Relaxed structures from a DFT study of Ti substituting for Si at the coincidence interface of tetragonal MoSi2(110) with Ti-terminated TiN(111)

They can include metastable forms and reference structures, such as a clean host or a free molecule. Learned potentials proposed many of the starting structures, and made any amorphous part.

A periodic cell (Mo24N27Si47Ti37), relaxed in r2SCAN with the first 30 atoms held:
135
Lattice="9.0347 0 0 4.4959 7.8367 0 1.122 0.6498 23.1592" pbc="T T T"
N 4.575 0.824 18.735
N 7.619 0.826 18.731
N 10.599 6.022 18.735
N 1.582 0.815 18.808
N 3.077 3.427 18.798
N 6.093 3.426 18.796
N 9.101 3.43 18.808
N 4.576 6.045 18.796
N 7.597 6.046 18.795
Ti 10.593 7.781 19.708
Ti 4.598 2.538 19.904
Ti 7.581 2.529 19.942
Ti 9.111 5.201 19.949
Ti 12.098 5.189 19.904
Ti 7.618 7.779 19.949
Ti 13.574 7.781 19.942
Ti 10.602 2.553 20.034
Ti 6.102 5.18 20.008
Si 3.794 1.314 22.154
Si 8.425 1.292 22.162
Si 6.063 2.586 22.18
Si 10.635 5.101 22.154
Si 12.868 6.437 22.18
Si 8.304 6.455 22.191
Mo 10.596 7.782 22.228
Mo 3.839 3.869 22.322
Mo 8.341 3.868 22.303
Mo 6.079 7.775 22.303
Si 10.629 2.568 22.502
Si 6.068 5.16 22.481
Mo 3.85 1.249 1.335
Si 6.106 2.561 1.344
Si 8.352 3.867 1.341
Mo 10.609 5.177 1.335
Si 3.836 6.482 1.343
Si 8.362 6.485 1.295
Si 6.087 7.78 1.341
Si 10.595 7.779 1.288
Mo 8.348 1.245 1.378
Si 1.611 2.575 1.412
Si 3.819 3.854 1.405
Mo 6.111 5.181 1.375
Si 2.743 0.603 3.605
Si 7.242 0.6 3.616
Si 4.969 1.893 3.607
Si 9.479 1.897 3.623
Mo 2.717 3.215 3.623
Mo 7.233 3.212 3.617
Si 4.992 4.531 3.631
Si 9.498 4.532 3.604
Si 7.22 5.821 3.625
Si 11.727 5.822 3.603
Mo 4.965 7.131 3.612
Mo 9.481 7.128 3.602
Mo 3.86 1.254 5.863
Mo 8.368 1.251 5.863
Si 6.121 2.571 5.889
Si 10.648 2.566 5.872
Si 3.852 3.863 5.877
Si 8.344 3.86 5.88
Mo 6.104 5.172 5.884
Mo 10.621 5.17 5.87
Si 8.365 6.483 5.863
Si 12.892 6.478 5.876
Si 6.089 7.773 5.869
Si 10.594 7.775 5.86
Si 2.742 0.598 8.141
Si 7.276 0.597 8.109
Si 9.48 1.897 8.073
Mo 2.741 3.207 8.11
Mo 7.234 3.209 8.147
Si 9.488 4.513 8.142
Si 11.719 5.809 8.111
Mo 5.002 7.143 8.106
Mo 9.465 7.128 8.112
Si 4.984 1.909 8.154
Si 4.981 4.538 8.236
Si 7.238 5.813 8.18
Si 10.608 2.533 10.143
Si 10.642 7.773 10.185
Mo 8.382 1.263 10.345
Mo 10.6 5.151 10.339
Mo 3.865 1.24 10.36
Mo 6.191 5.153 10.43
Ti 12.921 6.417 10.398
Si 6.139 2.518 10.487
Si 8.416 3.79 10.514
Si 8.405 6.503 10.465
Si 6.07 7.858 10.546
Si 3.732 3.792 10.576
Ti 10.616 2.561 12.626
Ti 9.042 5.175 12.733
Ti 7.58 7.753 12.745
Ti 10.596 7.76 12.665
Ti 4.602 2.569 12.756
Ti 7.575 2.594 12.773
Ti 12.103 5.156 12.807
Ti 13.62 7.794 12.799
Ti 6.048 5.189 12.947
N 3.082 1.682 13.877
N 6.091 1.685 13.882
N 9.105 1.698 13.889
N 4.556 4.286 13.95
N 7.592 4.3 13.939
N 10.586 4.294 13.884
N 6.078 6.935 13.943
N 9.086 6.909 13.884
N 12.105 6.911 13.9
Ti 1.578 0.82 15.108
Ti 4.597 0.812 15.051
Ti 7.585 0.815 15.064
Ti 3.073 3.422 15.104
Ti 6.078 3.42 15.135
Ti 9.097 3.431 15.095
Ti 4.553 6.05 15.147
Ti 7.597 6.048 15.131
Ti 10.586 6.052 15.06
N 4.567 2.557 16.341
N 7.611 2.561 16.343
N 10.603 2.559 16.345
N 9.099 5.157 16.343
N 12.095 5.154 16.345
N 7.573 7.796 16.341
N 10.589 7.782 16.305
N 13.615 7.801 16.346
N 6.086 5.174 16.381
Ti 6.097 1.707 17.545
Ti 9.072 6.903 17.546
Ti 12.12 6.909 17.545
Ti 3.084 1.688 17.58
Ti 9.104 1.686 17.591
Ti 4.591 4.305 17.622
Ti 7.587 4.301 17.633
Ti 10.606 4.3 17.584
Ti 6.079 6.907 17.636

A periodic cell (Mo24N27Si47Ti37), relaxed in r2SCAN with the first 30 atoms held:
135
Lattice="9.0347 0 0 4.4959 7.8367 0 1.122 0.6498 23.1592" pbc="T T T"
N 4.575 0.824 18.735
N 7.619 0.826 18.731
N 10.599 6.022 18.735
N 1.582 0.815 18.808
N 3.077 3.427 18.798
N 6.093 3.426 18.796
N 9.101 3.43 18.808
N 4.576 6.045 18.796
N 7.597 6.046 18.795
Ti 10.593 7.781 19.708
Ti 4.598 2.538 19.904
Ti 7.581 2.529 19.942
Ti 9.111 5.201 19.949
Ti 12.098 5.189 19.904
Ti 7.618 7.779 19.949
Ti 13.574 7.781 19.942
Ti 10.602 2.553 20.034
Ti 6.102 5.18 20.008
Si 3.794 1.314 22.154
Si 8.425 1.292 22.162
Si 6.063 2.586 22.18
Si 10.635 5.101 22.154
Si 12.868 6.437 22.18
Si 8.304 6.455 22.191
Mo 10.596 7.782 22.228
Mo 3.839 3.869 22.322
Mo 8.341 3.868 22.303
Mo 6.079 7.775 22.303
Si 10.629 2.568 22.502
Si 6.068 5.16 22.481
Mo 3.844 1.24 1.334
Si 6.1 2.552 1.343
Si 8.347 3.859 1.343
Mo 10.602 5.168 1.335
Si 3.829 6.473 1.343
Si 8.356 6.476 1.294
Si 6.08 7.771 1.342
Si 10.589 7.77 1.289
Mo 8.342 1.236 1.377
Si 1.605 2.566 1.412
Si 3.813 3.845 1.404
Mo 6.105 5.173 1.375
Si 2.729 0.585 3.605
Si 7.23 0.584 3.617
Si 4.957 1.876 3.603
Si 9.468 1.879 3.622
Mo 2.708 3.194 3.621
Mo 7.222 3.195 3.616
Si 4.981 4.513 3.632
Si 9.486 4.514 3.608
Si 7.208 5.804 3.625
Si 11.713 5.804 3.604
Mo 4.951 7.113 3.611
Mo 9.467 7.114 3.603
Mo 3.837 1.228 5.87
Mo 8.355 1.227 5.862
Si 6.108 2.549 5.882
Si 10.622 2.544 5.871
Si 3.828 3.839 5.874
Si 8.331 3.837 5.887
Mo 6.088 5.147 5.882
Mo 10.6 5.141 5.862
Si 8.346 6.451 5.866
Si 12.87 6.454 5.869
Si 6.069 7.744 5.874
Si 10.575 7.742 5.862
Si 2.737 0.584 8.112
Si 7.238 0.58 8.081
Si 9.464 1.844 8.104
Si 4.97 1.875 8.143
Mo 2.714 3.199 8.112
Mo 7.224 3.181 8.146
Si 11.722 5.783 8.138
Mo 4.922 7.078 8.105
Mo 9.461 7.08 8.11
Si 4.962 4.476 8.184
Si 9.471 4.489 8.155
Si 7.192 5.797 8.227
Si 10.605 2.495 10.172
Si 10.621 7.747 10.165
Mo 3.87 1.216 10.343
Mo 8.325 1.206 10.346
Mo 6.062 5.051 10.425
Mo 10.605 5.147 10.36
Ti 6.096 7.709 10.408
Si 6.13 2.47 10.484
Si 3.751 3.793 10.498
Si 8.402 3.77 10.512
Si 8.403 6.473 10.535
Si 12.844 6.474 10.515
Ti 10.624 2.564 12.642
Ti 4.628 2.611 12.73
Ti 10.588 7.787 12.653
Ti 7.58 2.6 12.766
Ti 9.091 5.164 12.756
Ti 12.137 5.164 12.758
Ti 7.609 7.789 12.806
Ti 13.6 7.788 12.803
Ti 6.097 5.232 12.937
N 3.095 1.707 13.878
N 6.098 1.705 13.883
N 9.111 1.704 13.883
N 4.585 4.312 13.939
N 7.609 4.313 13.937
N 10.612 4.306 13.879
N 9.105 6.915 13.899
N 12.103 6.915 13.891
N 6.089 6.962 13.965
Ti 1.581 0.833 15.111
Ti 4.613 0.831 15.059
Ti 7.594 0.823 15.063
Ti 3.085 3.434 15.091
Ti 6.091 3.432 15.127
Ti 9.107 3.434 15.101
Ti 4.574 6.057 15.138
Ti 7.607 6.058 15.142
Ti 10.606 6.059 15.053
N 4.577 2.568 16.339
N 7.617 2.567 16.34
N 10.614 2.568 16.344
N 9.107 5.161 16.345
N 12.107 5.162 16.343
N 7.581 7.804 16.347
N 10.598 7.789 16.307
N 13.618 7.806 16.347
N 6.094 5.179 16.38
Ti 6.102 1.708 17.543
Ti 9.077 6.904 17.547
Ti 12.122 6.911 17.546
Ti 3.088 1.692 17.583
Ti 9.105 1.689 17.592
Ti 4.594 4.307 17.619
Ti 7.59 4.302 17.635
Ti 10.61 4.304 17.583
Ti 6.08 6.911 17.637

A periodic cell (Mo24N27Si47Ti37), relaxed in r2SCAN with the first 30 atoms held:
135
Lattice="9.0347 0 0 4.4959 7.8367 0 1.122 0.6498 23.1592" pbc="T T T"
N 4.575 0.824 18.735
N 7.619 0.826 18.731
N 10.599 6.022 18.735
N 1.582 0.815 18.808
N 3.077 3.427 18.798
N 6.093 3.426 18.796
N 9.101 3.43 18.808
N 4.576 6.045 18.796
N 7.597 6.046 18.795
Ti 10.593 7.781 19.708
Ti 4.598 2.538 19.904
Ti 7.581 2.529 19.942
Ti 9.111 5.201 19.949
Ti 12.098 5.189 19.904
Ti 7.618 7.779 19.949
Ti 13.574 7.781 19.942
Ti 10.602 2.553 20.034
Ti 6.102 5.18 20.008
Si 3.794 1.314 22.154
Si 8.425 1.292 22.162
Si 6.063 2.586 22.18
Si 10.635 5.101 22.154
Si 12.868 6.437 22.18
Si 8.304 6.455 22.191
Mo 10.596 7.782 22.228
Mo 3.839 3.869 22.322
Mo 8.341 3.868 22.303
Mo 6.079 7.775 22.303
Si 10.629 2.568 22.502
Si 6.068 5.16 22.481
Mo 3.845 1.25 1.337
Si 6.102 2.562 1.347
Si 8.348 3.868 1.346
Mo 10.605 5.177 1.337
Si 3.831 6.482 1.347
Si 8.358 6.486 1.296
Si 6.082 7.781 1.346
Si 10.591 7.78 1.291
Mo 8.344 1.246 1.379
Si 1.606 2.576 1.415
Si 3.815 3.855 1.406
Mo 6.107 5.183 1.375
Si 2.734 0.602 3.609
Si 7.234 0.603 3.621
Si 4.963 1.895 3.611
Si 9.469 1.897 3.626
Mo 2.711 3.216 3.63
Mo 7.226 3.213 3.62
Si 4.984 4.532 3.634
Si 9.49 4.537 3.609
Si 7.211 5.822 3.626
Si 11.72 5.827 3.611
Mo 4.955 7.134 3.62
Mo 9.475 7.133 3.602
Mo 3.843 1.245 5.868
Mo 8.356 1.253 5.873
Si 6.098 2.596 5.909
Si 10.628 2.569 5.866
Si 3.831 3.865 5.884
Si 8.345 3.864 5.885
Mo 6.112 5.186 5.871
Mo 10.599 5.179 5.868
Si 8.357 6.486 5.864
Si 12.893 6.463 5.909
Si 6.076 7.781 5.885
Si 10.586 7.777 5.858
Si 7.255 0.615 8.102
Si 4.965 1.868 8.143
Si 9.461 1.892 8.088
Mo 2.699 3.209 8.112
Si 11.698 5.842 8.143
Mo 9.455 7.122 8.136
Si 2.719 0.604 8.167
Mo 7.263 3.211 8.168
Si 9.484 4.522 8.167
Si 7.215 5.825 8.206
Mo 4.972 7.167 8.168
Ti 4.95 4.512 8.304
Si 10.59 2.547 10.164
Si 10.631 7.803 10.201
Mo 3.857 1.25 10.377
Mo 8.345 1.246 10.354
Mo 10.611 5.188 10.377
Si 6.106 2.562 10.479
Si 8.417 3.801 10.53
Mo 6.12 5.19 10.5
Si 8.4 6.511 10.49
Si 12.869 6.486 10.479
Si 6.058 7.873 10.53
Si 3.731 3.807 10.609
Ti 10.624 2.566 12.635
Ti 9.066 5.176 12.728
Ti 7.573 7.753 12.727
Ti 10.579 7.773 12.675
Ti 4.608 2.58 12.757
Ti 7.59 2.582 12.768
Ti 12.138 5.178 12.757
Ti 13.623 7.764 12.768
Ti 6.087 5.172 12.986
N 3.084 1.686 13.873
N 6.099 1.689 13.884
N 9.114 1.692 13.875
N 7.615 4.292 13.946
N 10.604 4.301 13.873
N 6.085 6.935 13.946
N 9.085 6.908 13.885
N 12.107 6.915 13.884
N 4.568 4.291 13.959
Ti 4.6 0.815 15.048
Ti 10.603 6.048 15.048
Ti 1.582 0.816 15.098
Ti 7.597 0.814 15.057
Ti 3.08 3.43 15.094
Ti 6.087 3.41 15.142
Ti 9.103 3.431 15.098
Ti 4.56 6.048 15.143
Ti 7.609 6.053 15.137
N 4.569 2.558 16.341
N 7.619 2.559 16.341
N 10.61 2.558 16.341
N 9.107 5.156 16.34
N 12.099 5.155 16.341
N 7.577 7.798 16.34
N 10.594 7.781 16.3
N 13.619 7.8 16.341
N 6.091 5.174 16.382
Ti 6.101 1.704 17.545
Ti 9.075 6.901 17.543
Ti 12.121 6.909 17.544
Ti 3.086 1.689 17.581
Ti 9.105 1.686 17.589
Ti 4.592 4.305 17.621
Ti 7.589 4.3 17.635
Ti 10.609 4.301 17.58
Ti 6.08 6.908 17.635

A periodic cell (Mo24N27Si47Ti37), relaxed in r2SCAN with the first 30 atoms held:
135
Lattice="9.0347 0 0 4.4959 7.8367 0 1.122 0.6498 23.1592" pbc="T T T"
N 4.575 0.824 18.735
N 7.619 0.826 18.731
N 10.599 6.022 18.735
N 1.582 0.815 18.808
N 3.077 3.427 18.798
N 6.093 3.426 18.796
N 9.101 3.43 18.808
N 4.576 6.045 18.796
N 7.597 6.046 18.795
Ti 10.593 7.781 19.708
Ti 4.598 2.538 19.904
Ti 7.581 2.529 19.942
Ti 9.111 5.201 19.949
Ti 12.098 5.189 19.904
Ti 7.618 7.779 19.949
Ti 13.574 7.781 19.942
Ti 10.602 2.553 20.034
Ti 6.102 5.18 20.008
Si 3.794 1.314 22.154
Si 8.425 1.292 22.162
Si 6.063 2.586 22.18
Si 10.635 5.101 22.154
Si 12.868 6.437 22.18
Si 8.304 6.455 22.191
Mo 10.596 7.782 22.228
Mo 3.839 3.869 22.322
Mo 8.341 3.868 22.303
Mo 6.079 7.775 22.303
Si 10.629 2.568 22.502
Si 6.068 5.16 22.481
Mo 3.841 1.247 1.333
Si 6.098 2.559 1.343
Si 8.345 3.866 1.342
Mo 10.6 5.175 1.333
Si 3.827 6.48 1.343
Si 8.354 6.484 1.294
Si 6.078 7.779 1.342
Si 10.587 7.777 1.287
Mo 8.341 1.243 1.376
Si 1.602 2.574 1.412
Si 3.81 3.852 1.403
Mo 6.103 5.18 1.374
Si 2.725 0.599 3.607
Si 7.227 0.598 3.611
Si 4.951 1.889 3.608
Si 9.464 1.894 3.623
Mo 2.702 3.21 3.62
Mo 7.216 3.211 3.615
Si 4.974 4.526 3.623
Si 9.483 4.53 3.607
Si 7.204 5.818 3.62
Si 11.709 5.819 3.608
Mo 4.949 7.126 3.615
Mo 9.465 7.127 3.596
Si 8.342 6.477 5.849
Mo 8.352 1.25 5.856
Mo 3.828 1.251 5.867
Si 6.1 2.563 5.884
Si 10.621 2.564 5.872
Si 3.819 3.857 5.869
Si 8.329 3.856 5.885
Mo 6.081 5.167 5.881
Mo 10.598 5.162 5.866
Si 12.867 6.48 5.884
Si 6.062 7.77 5.885
Si 10.573 7.769 5.851
Si 7.235 0.603 8.084
Si 4.952 1.904 8.142
Si 9.448 1.884 8.079
Mo 2.703 3.21 8.112
Si 7.152 5.787 8.131
Si 11.723 5.811 8.142
Mo 9.473 7.132 8.053
Si 2.712 0.573 8.177
Mo 7.205 3.194 8.151
Si 4.94 4.507 8.188
Si 9.455 4.531 8.177
Mo 4.929 7.124 8.15
Si 10.574 2.537 10.152
Si 10.572 7.769 10.168
Mo 8.332 1.238 10.342
Mo 3.83 1.259 10.37
Mo 6.025 5.134 10.393
Mo 10.606 5.16 10.371
Ti 8.292 6.448 10.382
Si 6.115 2.511 10.479
Si 3.727 3.804 10.517
Si 12.829 6.518 10.48
Si 8.395 3.788 10.571
Si 6.036 7.86 10.571
Ti 10.631 2.57 12.63
Ti 4.618 2.599 12.743
Ti 12.16 5.176 12.743
Ti 10.568 7.766 12.655
Ti 7.592 2.566 12.79
Ti 9.107 5.162 12.8
Ti 7.581 7.796 12.799
Ti 13.611 7.775 12.79
Ti 6.128 5.195 12.93
N 3.093 1.705 13.887
N 6.097 1.69 13.884
N 9.116 1.693 13.888
N 4.593 4.306 13.936
N 7.619 4.29 13.944
N 10.625 4.299 13.887
N 6.086 6.939 13.944
N 9.092 6.912 13.904
N 12.107 6.912 13.884
Ti 1.579 0.825 15.112
Ti 4.615 0.823 15.061
Ti 7.595 0.812 15.061
Ti 3.087 3.434 15.087
Ti 6.096 3.425 15.133
Ti 9.109 3.424 15.112
Ti 4.577 6.048 15.133
Ti 7.607 6.051 15.142
Ti 10.617 6.057 15.061
N 4.577 2.563 16.341
N 7.62 2.56 16.344
N 10.618 2.563 16.346
N 9.111 5.157 16.346
N 12.108 5.159 16.341
N 7.579 7.8 16.346
N 10.599 7.784 16.309
N 13.62 7.8 16.344
N 6.094 5.175 16.38
Ti 6.104 1.706 17.545
Ti 9.077 6.902 17.549
Ti 12.124 6.91 17.544
Ti 3.087 1.691 17.584
Ti 9.106 1.687 17.592
Ti 4.594 4.307 17.618
Ti 7.59 4.301 17.636
Ti 10.611 4.301 17.584
Ti 6.081 6.907 17.636

A periodic cell (Mo24N27Si47Ti37), relaxed in r2SCAN with the first 30 atoms held:
135
Lattice="9.0347 0 0 4.4959 7.8367 0 1.122 0.6498 23.1592" pbc="T T T"
N 4.575 0.824 18.735
N 7.619 0.826 18.731
N 10.599 6.022 18.735
N 1.582 0.815 18.808
N 3.077 3.427 18.798
N 6.093 3.426 18.796
N 9.101 3.43 18.808
N 4.576 6.045 18.796
N 7.597 6.046 18.795
Ti 10.593 7.781 19.708
Ti 4.598 2.538 19.904
Ti 7.581 2.529 19.942
Ti 9.111 5.201 19.949
Ti 12.098 5.189 19.904
Ti 7.618 7.779 19.949
Ti 13.574 7.781 19.942
Ti 10.602 2.553 20.034
Ti 6.102 5.18 20.008
Si 3.794 1.314 22.154
Si 8.425 1.292 22.162
Si 6.063 2.586 22.18
Si 10.635 5.101 22.154
Si 12.868 6.437 22.18
Si 8.304 6.455 22.191
Mo 10.596 7.782 22.228
Mo 3.839 3.869 22.322
Mo 8.341 3.868 22.303
Mo 6.079 7.775 22.303
Si 10.629 2.568 22.502
Si 6.068 5.16 22.481
Mo 3.854 1.254 1.333
Si 6.11 2.566 1.344
Si 8.357 3.873 1.341
Mo 10.613 5.184 1.333
Si 3.839 6.487 1.344
Si 8.367 6.491 1.295
Si 6.091 7.786 1.341
Si 10.599 7.784 1.288
Mo 8.352 1.25 1.378
Si 1.614 2.581 1.41
Si 3.822 3.86 1.404
Mo 6.115 5.188 1.372
Si 2.749 0.614 3.611
Si 7.248 0.611 3.618
Si 4.975 1.903 3.605
Si 9.485 1.907 3.617
Mo 2.725 3.224 3.616
Mo 7.24 3.225 3.615
Si 5 4.542 3.627
Si 9.508 4.544 3.611
Si 7.23 5.834 3.615
Si 11.734 5.833 3.605
Mo 4.973 7.141 3.615
Mo 9.488 7.141 3.6
Mo 3.868 1.268 5.866
Mo 8.376 1.265 5.856
Si 6.132 2.583 5.886
Si 10.648 2.581 5.86
Si 3.858 3.881 5.859
Si 8.361 3.875 5.882
Mo 6.116 5.189 5.882
Mo 10.632 5.19 5.866
Si 8.38 6.499 5.86
Si 12.899 6.499 5.887
Si 6.094 7.79 5.882
Si 10.603 7.787 5.862
Si 2.749 0.613 8.143
Si 7.282 0.631 8.086
Si 9.496 1.913 8.08
Mo 2.724 3.224 8.051
Si 9.507 4.545 8.143
Si 5.042 4.567 8.141
Mo 9.494 7.145 8.113
Si 4.989 1.943 8.175
Mo 7.27 3.231 8.151
Si 7.256 5.849 8.182
Si 11.775 5.826 8.175
Mo 4.992 7.163 8.151
Si 10.663 2.589 10.149
Si 10.658 7.82 10.174
Mo 8.38 1.267 10.342
Mo 3.882 1.257 10.372
Ti 3.885 3.896 10.398
Mo 6.182 5.226 10.393
Mo 10.629 5.207 10.372
Si 6.161 2.55 10.535
Si 8.435 3.81 10.507
Si 8.446 6.538 10.482
Si 12.884 6.541 10.536
Si 6.074 7.885 10.507
Ti 10.616 2.562 12.625
Ti 9.039 5.172 12.731
Ti 7.556 7.732 12.731
Ti 10.555 7.759 12.655
Ti 4.588 2.543 12.807
Ti 7.603 2.567 12.794
Ti 12.096 5.179 12.808
Ti 13.617 7.783 12.794
Ti 6.036 5.142 12.928
N 3.068 1.672 13.881
N 6.095 1.674 13.894
N 9.106 1.688 13.89
N 7.584 4.289 13.935
N 10.584 4.294 13.881
N 6.067 6.91 13.935
N 9.069 6.898 13.887
N 12.092 6.918 13.895
N 4.539 4.275 13.963
Ti 1.573 0.815 15.104
Ti 4.592 0.8 15.059
Ti 7.582 0.805 15.067
Ti 3.064 3.42 15.101
Ti 6.073 3.417 15.142
Ti 9.097 3.424 15.103
Ti 4.558 6.032 15.142
Ti 7.587 6.04 15.12
Ti 10.586 6.049 15.06
N 4.564 2.552 16.346
N 7.609 2.558 16.346
N 10.6 2.552 16.346
N 9.094 5.154 16.34
N 12.092 5.153 16.346
N 7.569 7.788 16.34
N 10.585 7.776 16.309
N 13.613 7.792 16.346
N 6.084 5.169 16.38
Ti 6.098 1.702 17.547
Ti 9.072 6.9 17.545
Ti 12.118 6.908 17.547
Ti 3.082 1.686 17.584
Ti 9.101 1.684 17.593
Ti 4.588 4.303 17.624
Ti 7.586 4.299 17.633
Ti 10.604 4.298 17.584
Ti 6.077 6.905 17.633

A periodic cell (Mo24N27Si47Ti37), relaxed in r2SCAN with the first 30 atoms held:
135
Lattice="9.0347 0 0 4.4959 7.8367 0 1.122 0.6498 23.1592" pbc="T T T"
N 4.575 0.824 18.735
N 7.619 0.826 18.731
N 10.599 6.022 18.735
N 1.582 0.815 18.808
N 3.077 3.427 18.798
N 6.093 3.426 18.796
N 9.101 3.43 18.808
N 4.576 6.045 18.796
N 7.597 6.046 18.795
Ti 10.593 7.781 19.708
Ti 4.598 2.538 19.904
Ti 7.581 2.529 19.942
Ti 9.111 5.201 19.949
Ti 12.098 5.189 19.904
Ti 7.618 7.779 19.949
Ti 13.574 7.781 19.942
Ti 10.602 2.553 20.034
Ti 6.102 5.18 20.008
Si 3.794 1.314 22.154
Si 8.425 1.292 22.162
Si 6.063 2.586 22.18
Si 10.635 5.101 22.154
Si 12.868 6.437 22.18
Si 8.304 6.455 22.191
Mo 10.596 7.782 22.228
Mo 3.839 3.869 22.322
Mo 8.341 3.868 22.303
Mo 6.079 7.775 22.303
Si 10.629 2.568 22.502
Si 6.068 5.16 22.481
Mo 3.845 1.25 1.335
Si 6.102 2.563 1.345
Si 8.348 3.87 1.346
Mo 10.603 5.179 1.339
Si 3.828 6.483 1.344
Si 8.356 6.487 1.298
Si 6.08 7.782 1.344
Si 10.589 7.78 1.293
Mo 8.344 1.245 1.38
Si 1.605 2.577 1.415
Si 3.813 3.856 1.409
Mo 6.104 5.185 1.378
Si 2.731 0.606 3.606
Si 7.229 0.606 3.619
Si 4.958 1.897 3.606
Si 9.47 1.905 3.628
Mo 2.706 3.217 3.629
Mo 7.227 3.217 3.618
Si 4.983 4.532 3.636
Si 9.489 4.537 3.617
Si 7.213 5.824 3.632
Si 11.712 5.824 3.614
Mo 4.952 7.136 3.626
Mo 9.468 7.133 3.61
Mo 3.863 1.276 5.851
Mo 8.345 1.261 5.868
Si 6.109 2.581 5.885
Si 10.638 2.554 5.899
Si 3.835 3.881 5.881
Si 8.336 3.873 5.886
Mo 6.088 5.17 5.885
Mo 10.601 5.172 5.881
Si 8.336 6.505 5.898
Si 12.87 6.48 5.894
Si 6.05 7.764 5.861
Si 10.586 7.774 5.863
Si 7.244 0.61 8.105
Si 9.411 1.916 8.094
Mo 2.729 3.27 8.13
Mo 9.491 7.115 8.132
Ti 2.685 0.593 8.181
Si 4.967 1.911 8.159
Mo 7.211 3.22 8.167
Si 4.968 4.529 8.227
Si 9.476 4.526 8.169
Si 7.2 5.785 8.22
Si 11.722 5.826 8.166
Mo 4.931 7.113 8.186
Si 10.61 2.52 10.148
Si 10.621 7.798 10.204
Mo 3.863 1.269 10.406
Mo 8.334 1.262 10.358
Mo 10.593 5.187 10.375
Si 6.128 2.546 10.504
Si 3.76 3.838 10.524
Si 8.407 3.806 10.534
Mo 6.096 5.161 10.46
Si 8.365 6.52 10.466
Si 12.845 6.521 10.51
Si 6.043 7.857 10.566
Ti 10.622 2.562 12.627
Ti 4.608 2.587 12.742
Ti 9.072 5.172 12.73
Ti 12.144 5.175 12.738
Ti 7.573 7.752 12.747
Ti 10.583 7.77 12.673
Ti 7.593 2.579 12.775
Ti 13.621 7.764 12.779
Ti 6.092 5.169 12.975
N 3.086 1.686 13.873
N 6.097 1.689 13.884
N 9.113 1.689 13.879
N 4.569 4.289 13.948
N 7.615 4.292 13.946
N 10.607 4.299 13.867
N 6.085 6.929 13.946
N 9.09 6.905 13.884
N 12.108 6.908 13.887
Ti 4.601 0.815 15.048
Ti 10.604 6.046 15.045
Ti 1.58 0.815 15.101
Ti 7.595 0.81 15.059
Ti 3.081 3.429 15.086
Ti 6.088 3.411 15.138
Ti 9.104 3.426 15.097
Ti 4.564 6.045 15.14
Ti 7.61 6.05 15.138
N 4.57 2.558 16.339
N 7.619 2.558 16.341
N 10.612 2.558 16.34
N 9.108 5.155 16.34
N 12.101 5.153 16.338
N 7.577 7.797 16.341
N 10.594 7.78 16.3
N 13.619 7.799 16.342
N 6.091 5.172 16.381
Ti 6.101 1.704 17.543
Ti 9.076 6.901 17.544
Ti 12.121 6.907 17.542
Ti 3.086 1.688 17.579
Ti 9.105 1.686 17.59
Ti 4.592 4.304 17.62
Ti 7.589 4.3 17.634
Ti 10.609 4.301 17.579
Ti 6.08 6.907 17.636
